Calculated properties

Calculations on Pb4Sn4S4Te3Se in Cm with N12 (remark: doubtful: the cell and its end members may not have kept one structure) yield an energy of mixing from PbSnSSe and PbSnSTe in the R-3m structure of -1.729 meV/atom.